Calculated properties

| compound | symmetry | case | method | remark | result |
|---|---|---|---|---|---|
| trigonal Ga$_{2}$AlAs$_{2}$Sb | P3m1 | - | MACE-MPA-0 (machine-learned potential) | - | formation energy -0.30 eV/atom |
| trigonal Na$_{2}$Ga$_{2}$Se$_{3}$Te | P3m1 | same cell size and shape as In$_{2}$Ga$_{2}$Se$_{3}$Te | PBE+D3(BJ) | - | mean distance to the nearest neighbour 2.713 Å; mean distance from the Na site to its 4 nearest neighbours 2.873 Å |
| monoclinic In$_{2}$GeSiO$_{7}$ | Cm | - | GGA-PBE | - | volume 13.0 Å³/atom |
| ordered MgS₀.₂₅Se₀.₂₅Te₀.₅ | P4̄2m | +1% biaxial strain parallel to (001) | GGA-PBEsol | - | lattice constant a 6.191 Å; lattice constant c 5.978 Å; density 3.359 g/cm³; mean distance to the nearest neighbour 2.578 Å; shortest distance from Mg to its first shell of neighbours 2.501 Å; longest distance from Mg to its first shell of neighbours 2.757 Å |
| PbGe4STe4 | R3m | - | rVV10 | - | hole mass (harmonic mean over directions) 0.337 m_e |
| monoclinic ZnSiN$_{2}$ (zinc silicon nitride) | P2$_{1}$/c | - | GGA-PBE | - | lattice constant a 5.373 Å; lattice constant b 6.272 Å; lattice constant c 5.311 Å; density 4.512 g/cm³; mean distance to the nearest neighbour 1.818 Å; β of the conventional cell 92.45 ° |
| trigonal InAlPSb | P3m1 | - | GGA-PBEsol | - | volume 27.2 Å³/atom |
| orthorhombic Sb$_{2}$RuFeO$_{6}$ | Pmm2 | - | PET-OMat-S (machine-learned potential) | doubtful: it relaxed to a cell whose proportions differ from the given one's by over 8% | volume 14.4 Å³/atom |
| trigonal InGaSb$_{2}$ | P3m1 | uniaxially strained by +3% along [1$\bar{1}$00] | GGA-PBE | - | energy relative to the unstrained cell 5.291 meV/atom; uniaxial stress, positive in tension 1.613 GPa |
| orthorhombic TiW$_{3}$N$_{2}$ | Imm2 | - | r²SCAN | - | density of states within about 0.2 eV of the Fermi level 0.334 states/eV per atom |
| GeSe (germanium selenide) | - | freestanding sheet | HSEsol | - | electron affinity 4.15 eV |
| cubic AuAgHg$_{2}$ | Fm$\bar{3}$m | - | MACE-MPA-0 (machine-learned potential) | - | elastic constant C11 53.55 GPa; elastic constant C12 69.16 GPa; elastic constant C44 12.05 GPa |